DFT results

At the rev-vdW-DF2 level, the reaction Rh(cod)(Cp)* → Rh(cod)* + (Cp)* on Rh(211) (cod: 1,5-cyclooctadiene) (remark: this method missed its lab check) shows a forward activation barrier from the adsorbed reactant of 0.24 eV and an apparent activation energy relative to the gas-phase reactant of -2.93 eV.
According to PBEsol ΔSCF on HSE06 geometries, a Ge atom (bonded to 3 Si at 2.33 to 2.35 Å and 1 Ge at 2.40 Å; 2.0 Å into the Si0.75Ge0.25 from the Si0.75Ge0.25/SiO2 interface at the channel's upper face) in a stack of HfO2/SiO2/strained-Si0.75Ge0.25(001) stack (Si in-plane lattice parameter) (remark: atoms' shifts narrowly missed their lab check; one small model of the interface; the alloy is an ordered stand-in) has a ΔE_B(Ge 2p) referenced to the average line position inside the Si0.75Ge0.25 of -0.24 eV, an initial-state contribution to the Ge 2p core-level shift relative to the mean line inside the Si0.75Ge0.25 of -0.30 eV and a final-state part of the Ge 2p CLS (vs. Si0.75Ge0.25 interior mean) of 0.06 eV.
According to HISS, one N atom replacing one O atom in amorphous In-Ga-Zn oxide (In:Ga:Zn atomic ratio 3:2:1) (at an O site with original Ga–O bonds of 1.88 and 1.89 Å and In–O bonds of 2.25 and 2.29 Å, E_F at the CBM, referenced to ½N2 and ½O2) (remark: a learned potential made the glass; not checked against measurements, and a related check on crystals missed; a single hole may be bound too weakly; one site in one model) has an energy required to form the defect in charge state 0 of 5.04 eV.
At the transition-state theory on rev-vdW-DF2//r2SCAN+rVV10 level, the reaction O-H* + Ru(tmm)(CO)3 → O-Ru(CO)3(tmm·H)* (Ru(tmm)(CO)3 = tricarbonyl(trimethylenemethane)ruthenium) at a full inhibitor layer of acetylacetone (enol) (bound by Hacac + OH* → C5H7O2* + H2O; 3.3 per nm²), less one molecule per cell, on amorphous HfO2 with 6.7 OH per nm² (1.19 nm² cell, gas at 10 Pa) (remark: not checked against measurements; a higher saddle may lie on the way; an unconfirmed saddle; one patch of a glass that a learned potential made; with estimated vibrations) shows a log10 of the first-order rate constant for reaction of the adsorbed species, in s⁻¹, at 250 °C of -7.0.
At the transition-state theory on rev-vdW-DF2//r2SCAN+rVV10 level, the reaction [C4H7O]* + MoOCl4 → Cl* + [C4H7O]MoOCl3* at a full inhibitor layer of butanal (bound by butanal → C4H7O* + ½ H2; 5.6 per nm²) on clean (100) surface of TiN (1.78 nm² supercell, gas pressure 10 Pa) (remark: not checked against measurements; each molecule is taken to wait as the bound ion; no saddle was found; the adsorbed precursor is ionized, so this holds only at about one per cell; the products lie above the transition state; with estimated vibrations) shows a log10 of the site-normalised forward rate (s⁻¹) at 400 °C, reverse step neglected of 0.2.
At the CCSD(T)//ωB97X-D3(BJ) level, the gas-phase ion-pair formation e⁻ + AuMe(C2H4) → Au(C2H4)⁺ + CH3⁻ + e⁻ (remark: not checked against measurements) shows a thermodynamic energy threshold E_thr at 0 K of 10.06 eV.
At the HSE06 ΔSCF on r2SCAN geometries level, an O atom (neighbours Ga at 1.85 Å (which has 4 O), Zn at 1.94 Å (4 O), In at 2.17 Å (5 O), In at 2.31 Å (5 O)) in InGaZnO4 in a low-density amorphous state at 4.75 g/cm³ (sample 4, generated by quenching, no defect introduced) (remark: not checked against measurements; a learned potential made the glass) shows a ΔBE(O 1s) relative to the O mean in the defect-free film of 0.40 eV.
At the CCSD(T)//ωB97X-D3(BJ) level, the gas-phase dissociative electron attachment e⁻ + RhMeCl2 → RhMeCl + Cl⁻ (remark: not checked against measurements; a ground state's spin is unsure) shows a thermodynamic energy threshold E_thr at 0 K of -0.50 eV.